Computed values

Formula  Symmetry  Case  Theory  Remark  Result
α-Ga2O3  R-3c  Mg on Ga's site  DD-RSH-CAM  a charge may not be stable; the carriers may be the host's own; the host's gap may be too wide; this method missed its lab check  (+/0) level relative to the valence band maximum 1.75 eV; (+/0) level's depth below the conduction band minimum 4.15 eV
aqueous oxidation of the Si-H bond of SiH(SiH3)2-H (a cluster model of silicon) by H2O2 with NH3  -  3 extra waters included explicitly, relative to the preassociated etchant at 1 M, multistep oxidation path  ωB97M-V/C-PCM//B3LYP-D4  this method missed its lab check; the change with temperature is unreliable  log10(k_Eyring/s⁻¹) per bond at 80 °C with 1 mol/L pre-associated etchant -5.7
In-Ga-Zn oxide (amorphous, 2:1:1 metal atomic ratio)  -  metal atom (of those within 4 Å) whose 1s level changes most at an O vacancy (charge +2)  HSE06 ΔSCF on r2SCAN geometries  not checked against measurements; a learned potential made the glass; without the cell's charged background, about 0.2 eV higher per unit of positive charge; some sites aren't minima in HSE06; most sites include a lasting rearrangement of the glass  average Zn 2p binding energy shift for 9 sites occupied by Zn, with respect to the Zn average in the defect-free film 0.33 eV; Zn 2p BE shift vs. the defect-free film's Zn mean (lowest of 9 Zn sites) 0.13 eV; maximum ΔE_B(Zn 2p) over 9 Zn-occupied sites, referenced to the mean for Zn in the defect-free film 0.61 eV
β-Si3N4(0001) with surface densities of 6.0 nm⁻² for OH and 6.0 nm⁻² for NH  -  ordered monolayer of the silanetriol C12H12O3Si (O-H* + R-Si(OH)3 → O-Si(OH)2R* + H2O, R = biphenyl-4-yl), 2 molecules per square nanometre, with 1 in the computational cell  rev-vdW-DF2  this kind of calculation missed its lab check; such tilts were far too large; the silanes aren't cross-linked  chain tilt θ_t away from the perpendicular to the surface 61 degrees
a Si dangling bond (backed by three Si) near the interface of SiO2 on Si0.75Ge0.25(001) strained to Si  -  0.8 Å into the Si0.75Ge0.25 from interface 2, total charge 0, reaction: Si-H → bare Si + H in a nearby bond  HSE06 + transition-state theory with a kT/h prefactor  one path at one site in one model; more than one step, with one saddle converged; the products have a lower arrangement; this method missed its lab check  log10 of the ZPE-corrected reverse rate constant in s⁻¹ at 125 °C 6.8; log10 of the ZPE-corrected reverse rate constant in s⁻¹ at 400 °C 9.5
two-atom system of uncharged Re and Au in free space  -  energetically lowest electronic state obtained  scalar-relativistic r2SCAN  -  energy of the highest occupied orbital at an internuclear distance of 1 Å -5.18 eV; energy of the highest occupied orbital at an internuclear distance of 1.1 Å -5.38 eV; energy of the highest occupied orbital at an internuclear distance of 1.2 Å -4.52 eV; energy of the highest occupied orbital at an internuclear distance of 1.3 Å -4.30 eV; energy of the highest occupied orbital at an internuclear distance of 1.4 Å -4.15 eV; energy of the highest occupied orbital at an internuclear distance of 1.5 Å -4.21 eV
(101) face of alpha-cristobalite SiO2 carrying 4.9 hydroxyls per square nanometre as single silanols  -  Si atom (in C8H11O2Si; bonded to 2 O and C, and to O of the surface) of the adsorbed product of the step O-H* + SiPh(OMe)3 → O-SiPh(OMe)2* + MeOH, coverage = 0.61/nm2  r2SCAN on r2SCAN+rVV10 geometries  the product may have lower forms  Bader charge on Si in the ground state 3.10 e; Bader charge on Si in the core-hole state, including the charge of the hole 2.99 e; ΔN_Bader of the adsorbate (core-hole state minus ground state, overestimates charge transfer) 0.20
pristine molybdenum (110) substrate  -  Si atom (in SiH2; bonded to 2 H, and to 4 Mo of the surface) of the adsorbed product of the step SiH2Cl* → SiH2* + Cl* (earlier: SiH2Cl2 dissociates at its bond to Cl), coverage = 0.89/nm2  r2SCAN on r2SCAN+rVV10 geometries  the product may have lower forms  Bader charge on Si in the ground state 0.69 e; Bader charge on Si in the core-hole state, including the charge of the hole -0.12 e; ΔN_Bader of the adsorbate (core-hole state minus ground state, overestimates charge transfer) 1.21
reaction Rh(acac)(CO)2* → Rh(acac)(CO)* + CO* on Rh(111) precovered with 23.5 B per nm²  -  1.57 nm² cell, acac: acetylacetonate  optB88-vdW//rev-vdW-DF2  the same calculation in rev-vdW-DF2 missed its lab check on clean surfaces' barriers; the layer has a lower arrangement that the search missed; the surface itself rearranges; the search may have missed a lower arrangement of the layer; only an estimate, as no saddle converged  TS energy vs. gas-phase reactant -2.79 eV; ΔE_a,app (covered − clean), with gas-phase reference states 0.24 eV
monoclinic HfO2  P21/c  Ru on Hf's site, charge +1, spin 3/2, about C1 symmetry, nucleus: O with 3 Hf at 2.06 to 2.12 Å, 2.76 Å from the atom with the most spin  r2SCAN on HSE06 geometries  in a test radical the isotropic part was over 25% off the all-electron value  ¹⁷O hyperfine coupling (A_xx + A_yy + A_zz)/3 -3.43 MHz; ¹⁷O axial hyperfine parameter b with A∥ = a + 2b -2.08 MHz
gaseous HfS  -  name: hafnium monosulfide  ωB97X-D3(BJ)  -  Hf–S distance 2.156 Å
the aqueous cleavage of the Si-Si bond of SiH2(OH)-SiH2CH3 (a cluster model of carbon-doped silicon) by HF2⁻  -  3 further explicit waters, etchant at 1 mol/L, associative path  ωB97M-V/C-PCM//B3LYP-D4  this method missed its lab check; the change with temperature is unreliable  log10(k_Eyring/s⁻¹) per bond at 80 °C with 1 mol/L etchant -1.9
entrance complex for the PtCl(CO)2 + SiCl4 abstraction channel of the gas-phase PtCl2(CO)2 + SiCl3 reaction  -  S = 1/2  r2SCAN-D4//ωB97X-D3(BJ)  not checked against measurements; strong spin-orbit coupling is left out  enthalpy relative to the separated reactants at 298 K -60.5 kJ mol⁻¹
zinc-blende SiGe  F-43m  B on Ge's site next to P on Si's site, an ordered alloy, charge 0, atom: Ge with 3 Si at 2.41 to 2.43 Å and 1 P at 2.43 Å, 2.4 Å from the defect  HSE06 ΔSCF on r2SCAN geometries  such values missed their lab check; one k-point can split like atoms by about 0.3 eV  ΔE_B(Ge 2p) relative to the perfect crystal 0.43 eV
interstitial N at the Σ7 (321)[-111] symmetric tilt grain boundary in CsCl-type RuAl  -  boundary loaded with 3.0 solute atoms per nm²  PBEsol + Landauer transport  the same calculation in r2SCAN missed its lab check on pure metals' clean boundaries; may not be converged  RA_doped − RA_clean 0.17 fΩ m²; ASR (area-specific resistance) 1.24 fΩ m²; mean reflection coefficient for electrons 63.0 %; Landauer–Büttiker conductance per unit area 0.5071 ×10¹⁵ S/m²
amorphous ternary oxide containing indium and zinc in a mole ratio of 5 to 1  -  H atom (neighbours In at 1.92 Å (which has 5 O), In at 1.92 Å (5 O), In at 2.10 Å (5 O); nearest O at 2.35 and 2.43 Å) at interstitial H (charge -1; as H on metal; nearest metals In at 1.9 Å, In at 1.9 Å, In at 2.1 Å, In at 3.0 Å and In at 3.2 Å)  DFT (r2SCAN)  such values missed their lab check, which had only other elements; a learned potential made the glass; usually not the lowest form at this charge  ²H quadrupolar coupling constant (C_Q) -0.040 MHz; η_Q 0.41
normal As-As bond close to the interface between Al2O3 and the As-terminated In0.5Ga0.5As(001) surface  -  1.2 Å into the In0.5Ga0.5As from interface 2, the lower As-terminated (001) face of In0.5Ga0.5As against Al2O3, at a site bonded to 1 Al + 1 As + 1 Ga + 1 In  DFT (r2SCAN)  one site in one model; one charge is only metastable; a lower state of another sort isn't counted; includes a wider rearrangement of the stack; the same calculation in HSE06 missed its lab check  ε(+1/0) − E_VBM, In0.5Ga0.5As -0.40 eV
gaseous ReO3H⁻  -  doublet, anion of: hydridotrioxorhenium  ωB97X-D3(BJ)  -  largest oxygen–rhenium–oxygen bond angle 124 degrees
polar o-Hf0.5Zr0.5O2 with 3.12% of the cations replaced by Ba and 1.56% of the O sites left vacant as compensation  -  (001) film, -2% biaxial strain, Zr16Hf15BaO63 SQS cell, single domain, axis 1 = long axis, axis 3 ∥ P (fluorite reference)  DFT (r2SCAN)  not checked against measurements  C11 425 GPa; C22 371 GPa; C33 394 GPa; C23 137 GPa; C13 129 GPa; C12 179 GPa
reaction Ru(C2H5)Cp(CO)2* → Ru(C2H5)(CO)2* + (Cp)* on Ru(0001) precovered with 7.5 H per nm²  -  A = 1.59 nm²  harmonic transition-state theory on optB88-vdW//rev-vdW-DF2  the same calculation in rev-vdW-DF2 missed its lab check on clean surfaces' barriers; DFT didn't follow the whole path; may be too fast, as any rise to the separated fragments isn't counted  log10 of the forward rate coefficient in s⁻¹ at 200 °C 7.5; log10 of the forward rate coefficient in s⁻¹ at 300 °C 8.5; log10 of the forward rate coefficient in s⁻¹ at 400 °C 9.1; log10(reaction probability per collision from the gas) at 300 °C, site blocking by the layer ignored 0.0
CH3I on Si-terminated Mo3Si(110)  -  -  optB88-vdW//rev-vdW-DF2  the same calculation in rev-vdW-DF2 missed its lab check  adsorption energy, with more negative values meaning stronger binding -0.79 eV; ΔE_form with CH4, HI and H2 gases as the energy reference -0.15 eV
V_O–2H complex near the interface of a-HfO2 on a-In3GaZn2O8  -  at a depth of 0.5 Å in amorphous In3GaZn2O8 from interface 2  HISS  one site in one model; not checked against measurements  −ΔE for the capture of 2 free H atoms, with q = 0 before and after capture 4.81 eV
LuAl3  Pm-3m, no. 221  ideal stoichiometry  PBEsol + transition-state theory with r2SCAN vibrations  the same calculation in r2SCAN missed its lab check on diffusion in compounds; a lower path may exist  activation energy for net-transport (not tracer) diffusion of Lu at 300 °C 4.32 eV; log₁₀ of the Lu diffusivity for net mass transport (not the tracer diffusivity) in cm²/s at 100 °C -55.3; log₁₀ of the Lu diffusivity for net mass transport (not the tracer diffusivity) in cm²/s at 300 °C -35.0; log₁₀ of the Lu diffusivity for net mass transport (not the tracer diffusivity) in cm²/s at 400 °C -29.3
single Al interstitial in bond-switching amorphous SiO2 of ordinary density  -  q = 0 e, averaged over the simulation cells  PBEsol on r2SCAN geometries  not checked against measurements; the glass is a bond-switching model  diffusion barrier for 10 Å of travel starting at the global-minimum site 2.32 eV
zinc-blende GaP  F-43m, no. 216  interstitial oxygen (O_i), neutral charge state, defect density 1×10²⁰ cm⁻³  PBEsol (partly with r2SCAN force constants) + T-matrix and Boltzmann transport  the same calculation in r2SCAN missed its lab check; rough, as an atom is too loosely held to be harmonic  lattice thermal conductivity κ_L at 300 K for a boundary mean free path of 20 nm 6.74 W/m-K; lattice thermal conductivity κ_L at 300 K for a boundary mean free path of 100 nm 15.1 W/m-K; lattice thermal conductivity κ_L at 300 K for a boundary mean free path of 1000 nm 31.3 W/m-K
ligand exchange reaction [Zn(H2O)6]²⁺ + C3H4N2 → [Zn(C3H4N2)(H2O)5]²⁺ + H2O in water  -  ligand, in any protonation state: pyrazole  ωB97M-V/C-PCM//B3LYP-D4 with no outer waters  the same calculation in ωB97M-V/SMD missed its lab check  log10 of the stability constant at 25 °C 2.8
bare α-Al2O3(0001)  -  C atom (in C3H9OSi; bonded to 3 H and O) of reacted SiMe3(OMe) (split into C3H9OSi (on Al and O) and CH3 (on Al)), coverage 0.73 per nm²  PBEsol ΔSCF on r2SCAN+rVV10 geometries  not checked against measurements; other products may be lower  core-level C 1s binding-energy shift (relative to C bonded to 3 H and O in gaseous SiMe3(OMe)) 0.06 eV
substitutional aluminum at the Hf site in the 180° polarization domain wall lying on (100) in Pca2_1 HfO2  -  unflipped tetragonal distortion, zero polar-layer shift across the wall, q = -1, defect at x = 0.5, y = 0, z = 0.5 of the nonpolar parent cell, areal density 1/(51 Å²) on the wall, wall migration with oxygen remaining in the same tetrahedral hole  HSE06 on r2SCAN+rVV10 geometries  not checked against measurements; the wall slides freely from some places; the fixed cell favours places midway through a step; depends on the cell's width; uncorrected for its images' field, which can attract the wall  overall barrier to wall passage through the defect, lower-barrier direction 0.789 eV; overall activation energy for the domain wall to cross the defect, harder direction 0.792 eV
(113) TiSi2 surface  Fddd, no. 70  outer planes as cut: Ti/Ti/Si/Si at depths of 0.0/0.6/0.8/1.4 Å, axes: 4.8 × 8.3 × 8.5 Å  RPBE//rev-vdW-DF2  not checked against measurements  surface energy σ (at mid-range chemical potentials) 2.37 J/m2
amorphous InGaZnO4 cooled from the melt at 270 K/ps  -  Ga atom (bonded to 4 O; 3.80 Å from the defect) at an O vacancy holding two H (charge +2; as one H on metal and a hydroxyl; the missing O was bonded to 2 In, 1 Ga and 1 Zn; nearest metals Ga at 1.7 Å, Zn at 2.2 Å, In at 2.3 Å, In at 2.3 Å and In at 3.7 Å)  HSE06 on r2SCAN geometries  such values missed their lab check; a learned potential made the glass  C_Q (e²qQ/h) of ⁷¹Ga -13.3 MHz
cleavage of the RhF–F bond in gas-phase RhF2  -  -  B2GP-PLYP-D3(BJ)//ωB97X-D3(BJ)  not checked against measurements  dissociation energy at 0 K 4.36 eV
amorphous In-Ga-Zn oxide (In:Ga:Zn = 5:1:6)  -  O atom (neighbours Zn at 1.95 Å (which has 5 O), Zn at 2.04 Å (5 O), In at 2.15 Å (5 O), In at 2.27 Å (5 O); 2.74 Å from the defect) at interstitial H (charge -1; as H on metal; nearest metals In at 1.8 Å, Zn at 2.2 Å, Zn at 2.5 Å, Zn at 3.2 Å and In at 3.3 Å)  DFT (r2SCAN)  such values missed their lab check; a learned potential made the glass; usually not the lowest form at this charge  ¹⁷O quadrupolar coupling constant C_Q -2.38 MHz; η_Q 0.41